DFT results

- neutral C atom interacting with a neutral Ne atom in vacuum, ΔE = E_pair − ΣE_atom, lowest electronic state identified: scalar-relativistic LDA (remark: not checked against measurements) interaction energy ΔE_int at 1.3 Å 2.609 eV, interaction energy ΔE_int at 1.4 Å 1.659 eV, interaction energy ΔE_int at 1.5 Å 1.018 eV, interaction energy ΔE_int at 1.6 Å 0.587 eV, interaction energy ΔE_int at 1.8 Å 0.122 eV, interaction energy ΔE_int at 2 Å -0.051 eV
- neutral Y atom interacting with a neutral Pt atom in vacuum, ΔE = E_pair − ΣE_atom, lowest electronic state identified: scalar-relativistic Hartree-Fock (remark: not checked against measurements) interaction energy ΔE_int at 0.8 Å 655.6 eV, interaction energy ΔE_int at 0.9 Å 395.5 eV, interaction energy ΔE_int at 1 Å 241.2 eV
- an isolated pair of neutral Sr and La atoms, lowest electronic state found, relative to the separate atoms: scalar-relativistic CCSD(T) (remark: not checked against measurements) interaction energy ΔE_int at 0.35 Å 8274.9 eV, interaction energy ΔE_int at 0.4 Å 5662.8 eV, interaction energy ΔE_int at 0.45 Å 4052.8 eV, interaction energy ΔE_int at 0.7 Å 1022.0 eV, interaction energy ΔE_int at 0.8 Å 624.4 eV, interaction energy ΔE_int at 0.9 Å 404.7 eV
- neutral Ni atom interacting with a neutral I atom in vacuum, ΔE = E_pair − ΣE_atom, lowest electronic state identified: scalar-relativistic Hartree-Fock (remark: not checked against measurements) interaction energy ΔE_int at 0.3 Å 9114.4 eV, interaction energy ΔE_int at 0.35 Å 6129.5 eV, interaction energy ΔE_int at 0.4 Å 4304.7 eV, interaction energy ΔE_int at 0.45 Å 3070.6 eV, interaction energy ΔE_int at 0.5 Å 2186.5 eV, interaction energy ΔE_int at 0.6 Å 1181.6 eV
- neutral Re atom interacting with a neutral Bi atom in vacuum, ΔE = E_pair − ΣE_atom, lowest electronic state identified: scalar-relativistic r²SCAN (remark: not checked against measurements; lacks spin-orbit coupling, which matters here) interaction energy ΔE_int at 2 Å 2.806 eV, interaction energy ΔE_int at 2.2 Å -0.511 eV, interaction energy ΔE_int at 2.4 Å -1.556 eV
- an isolated pair of neutral Si and Ta atoms, lowest electronic state found, relative to the separate atoms: scalar-relativistic MP2 (remark: not checked against measurements; lacks spin-orbit coupling, which matters here; less sure, as one determinant describes the pair poorly) interaction energy ΔE_int at 1.4 Å 18.95 eV, interaction energy ΔE_int at 1.8 Å 0.159 eV
- neutral Ca atom interacting with a neutral Xe atom in vacuum, ΔE = E_pair − ΣE_atom, lowest electronic state identified: scalar-relativistic MP2 (remark: not checked against measurements) interaction energy ΔE_int at 2 Å 7.928 eV, interaction energy ΔE_int at 2.2 Å 4.305 eV, interaction energy ΔE_int at 2.4 Å 2.379 eV, interaction energy ΔE_int at 2.6 Å 1.363 eV, interaction energy ΔE_int at 2.8 Å 0.819 eV, interaction energy ΔE_int at 3 Å 0.514 eV
- neutral Cd atom interacting with a neutral Xe atom in vacuum, ΔE = E_pair − ΣE_atom, lowest electronic state identified: scalar-relativistic CCSD(T) (remark: not checked against measurements) interaction energy ΔE_int at 2.6 Å 1.379 eV, interaction energy ΔE_int at 2.8 Å 0.796 eV, interaction energy ΔE_int at 3 Å 0.452 eV, interaction energy ΔE_int at 3.25 Å 0.211 eV, interaction energy ΔE_int at 3.5 Å 0.087 eV, interaction energy ΔE_int at 3.75 Å 0.026 eV
- neutral Rb atom interacting with a neutral Nb atom in vacuum, ΔE = E_pair − ΣE_atom, lowest electronic state identified: scalar-relativistic CCSD(T) (remark: not checked against measurements) interaction energy ΔE_int at 0.4 Å 4438.1 eV, interaction energy ΔE_int at 0.45 Å 3238.5 eV, interaction energy ΔE_int at 0.5 Å 2315.3 eV, interaction energy ΔE_int at 0.6 Å 1257.4 eV, interaction energy ΔE_int at 0.7 Å 749.4 eV, interaction energy ΔE_int at 0.8 Å 474.7 eV
- neutral Na atom interacting with a neutral Ca atom in vacuum, ΔE = E_pair − ΣE_atom, lowest electronic state identified: scalar-relativistic PBE0 (remark: not checked against measurements) interaction energy ΔE_int at 1.5 Å 10.94 eV, interaction energy ΔE_int at 1.6 Å 8.021 eV, interaction energy ΔE_int at 1.8 Å 4.670 eV, interaction energy ΔE_int at 2 Å 2.973 eV, interaction energy ΔE_int at 2.2 Å 1.982 eV, interaction energy ΔE_int at 2.4 Å 1.273 eV
- single gas-phase pair of neutral Br atoms, ΔE = E_pair − ΣE_atom, lowest electronic state identified: scalar-relativistic LDA (remark: not checked against measurements) interaction energy ΔE_int at 0.7 Å 609.8 eV, interaction energy ΔE_int at 0.8 Å 364.9 eV, interaction energy ΔE_int at 0.9 Å 231.0 eV, interaction energy ΔE_int at 1 Å 150.8 eV, interaction energy ΔE_int at 1.1 Å 99.25 eV, interaction energy ΔE_int at 1.2 Å 64.71 eV
- an isolated pair of neutral He and Ge atoms, lowest electronic state found, relative to the separate atoms: scalar-relativistic PBE0 (remark: not checked against measurements) interaction energy ΔE_int at 2.2 Å 0.081 eV, interaction energy ΔE_int at 2.4 Å 0.024 eV